Computed values

LMBJ run on monoclinic BaAs2Bi (C2/m, monoclinic) finished: orientationally averaged effective hole mass (harmonic average) = 0.838 m0
PBEsol run on Cs4IF3 (Pm-3m) finished: orientationally averaged effective hole mass (harmonic average) = 0.706 m0, Hill shear modulus = 7.11 GPa, Young's modulus E in the Hill approximation = 18.40 GPa, maximum zone-centre phonon frequency ω_max of the modelled cell = 147.9 cm-1, ν_VRH = 0.293, longitudinal wave velocity of the polycrystalline aggregate = 2.499 km/s